First-principles data

GaIn3O6 (R3); DFT (PBEsol); CBM effective mass: 0.16 m_0
wurtzite GaP, +0.8% biaxial strain parallel to (10-10); DFT (PBEsol) (remark: doubtful); CBM effective mass: 0.18 m_0; vs expt.: GaP (F-43m): electron mass = 0.25 m_e (n-type, cyclotron mass, B along [100], pulsed-field cyclotron resonance)
calcite-type MnCO3; LDA+U; CBM effective mass: 1.38 m_0
KScTi2O6 (I-42m); DFT (PBE); CBM effective mass: 1.26 m_0
CaCO3 (Pnma), +1.6% biaxial strain in the (001) plane; DFT (PBE); CBM effective mass: 1.46 m_0
Hf2GeSiO8 (I-4), +2% biaxial strain in the (100) plane, other dimensions held; DFT (PBE); CBM effective mass: 1.16 m_0
Li2TaNbO6 (R3); DFT (PBE) (remark: doubtful); CBM effective mass: 1.43 m_0
Ca2ZrSnO6 (P4/mmm); revPBE; CBM effective mass: 0.31 m_0
ordered Cs0.5Rb0.5Cl (P4/mmm), +2% biaxial strain parallel to (001); RPBE; CBM effective mass: 0.38 m_0
LaBi2FeO6 (R3), at 5 GPa; DFT (PBEsol) (remark: doubtful); CBM effective mass: 3.48 m_0
SnWO5 (I4mm), at 12 GPa; DFT (LDA); CBM effective mass: 1.11 m_0
SnSiO4 (P2), +1.6% biaxial strain in the (010) plane; DFT (r2SCAN); CBM effective mass: 0.49 m_0
HfTiSi2O8 (I-4m2); DFT (PBEsol) (remark: doubtful); CBM effective mass: 3.14 m_0
HfSn2SiO8 (Pmmm), +2% biaxial strain parallel to (001); DFT (PBE); CBM effective mass: 0.25 m_0
ScAlO3 (I4/mcm), at 8 GPa; DFT (PBEsol); CBM effective mass: 1.12 m_0
BaSrHf2O6 (Fm-3m); DFT (LDA); CBM effective mass: 0.47 m_0